First-principles data

| compound | system | method | shortest Al_ads–Al_surf distance [Å] | d(N_ads–Al_surf), shortest [Å] | d(C_ads–Al_surf), shortest [Å] | internal Al-N bond length of the adsorbate [Å] | r$_{max}$(C–N), adsorbate-internal bonds [Å] | internal Al-C bond length of the adsorbate [Å] |
|---|---|---|---|---|---|---|---|---|
| Al(Me-amd)Cl adsorbed on Al-terminated θ-CuAl2(001) | Me-amd: N,N'-dimethylacetamidinate | rev-vdW-DF2 | 2.58 | 1.97 | 2.11 | 1.97 | 1.54 | 2.54 |